Simulation summary

1. AlO6Sr2Zr (Fm-3m), molybdenum dopant on a zirconium site (Mo_Zr), on 1 of 4 sublattice sites: hybrid DFT (HSE06) density of electronic states g(E) within roughly 0.4 eV on either side of the Fermi level 0.217 states/eV per atom
2. CoPb3Zr5 (P6_3/mcm), copper dopant on a cobalt site (Cu_Co), on 1 of 4 sublattice sites: r2SCAN+rVV10 density of electronic states g(E) within roughly 0.4 eV on either side of the Fermi level 0.819 states/eV per atom
3. C2SeSnV4 (P-6m2): DFT (r2SCAN) density of electronic states g(E) within roughly 0.4 eV on either side of the Fermi level 0.711 states/eV per atom
4. Pd3Si4Sr2Zn (P-4m2), arsenic dopant on a silicon site (As_Si) (site 2 of 3), doped with 25% arsenic: hybrid DFT (HSE06) density of electronic states g(E) within roughly 0.4 eV on either side of the Fermi level 0.341 states/eV per atom